{"compound": "Ca6N3HBr2", "space_group": "P-3m1", "method": "r²SCAN shifted to the HSE06 gap", "refractive index at 589 nm (across c)": 2.20, "refractive index at 589 nm (along c)": 2.26}